Compound; Space group; System; Method; ΔE_sub [eV]
TiNi2Si6; P-3m1; Hf dopant on a Ti site (HfTi), 1 in 4; MACE-MPA-0 (machine-learned potential); -0.09